{"formula": "Cu2ScGaO4", "sg": "P-3m1", "xc": "rSCAN", "me* [mₑ]": 0.48}
{"formula": "alpha-quartz silicon(IV) oxide", "sg": "P3_221", "xc": "AM05", "ΔE relative to Cmcm [meV atom⁻¹]": -39.29}
{"formula": "LaSbSc2O6", "sg": "R32", "case": "at 8 GPa", "xc": "PBEsol", "me* [mₑ]": 0.41}
{"formula": "Ge3BrI5", "sg": "P3m1", "xc": "rVV10", "calculated min. direct gap [eV]": 1.676}